## ScAl (Pm-3m, No. 221), Cu in solid solution, rich limits set by the pure elements or spontaneous vacancies, ignoring other compounds
r2SCAN results
remark: this method missed its lab check; may not be converged with the cell's size; this route is in doubt
Q (V_Sc mechanism, equilibrium, Sc-rich, from the most stable site): 4.30 eV
equilibrium activation energy Q for diffusion via Sc vacancies in the Al-rich limit, measured from its lowest-energy site: 1.87 eV